Simulation summary

ThCr2Si2-type SrRh2As2 by SevenNet-l3i5 (machine-learned potential) -> mean atomic volume 20.4 Å^3/atom
Mg2InBi [Pmmn, no. 59] by r2SCAN+D4+SOC -> mean atomic volume 24.9 Å^3/atom
Zr2Mo2C3 [R3m] by PBEsol -> mean atomic volume 12.5 Å^3/atom
Ti2As [I4/mmm, no. 139] by PET-OMat-S (machine-learned potential) -> mean atomic volume 16.1 Å^3/atom